{"formula": "Co3In8Ir", "sg": "P422, No. 89", "xc": "MACE-MPA-0 (machine-learned potential)", "average volume per atom [Å3/atom]": 19.4}
{"formula": "Ca2LaBiO6", "sg": "R-3", "xc": "HSE06", "E_f [eV atom⁻¹]": -2.39}
{"formula": "SrZn2As2", "sg": "I4/mmm", "case": "(101) surface, 11.5 Å film", "xc": "MS-PBEl", "ionization energy [eV]": 4.42}
{"formula": "Pb4Sn4S2TeSe5", "sg": "Pm", "xc": "r²SCAN", "mean nearest-neighbour (NN) distance of selenium for a coordination number of 6 [Å]": 3.065, "mean nearest-neighbour (NN) distance of tellurium for a coordination number of 6 [Å]": 3.176}
{"formula": "hexagonal pentatitanium trisilicide", "case": "Bi at the Ti position (8-fold site), substitution level 1/30", "xc": "PBEsol", "energy of substitution [eV]": 4.43}
{"formula": "H6IrNaPb", "sg": "F-43m, No. 216", "xc": "MACE-MPA-0 (machine-learned potential)", "average volume per atom [Å3/atom]": 11.8}
{"formula": "Cs2CeI6", "sg": "P-3m1", "xc": "MS2", "remark": "doubtful: it includes the strain energy of another functional's geometry", "E_f [eV atom⁻¹]": -1.55}
{"formula": "BaMg2O8P2(10-11) slab", "sg": "P-3, No. 147", "case": "film 8.0 angstroms in thickness", "xc": "HISS", "electron affinity χ [eV]": 1.25}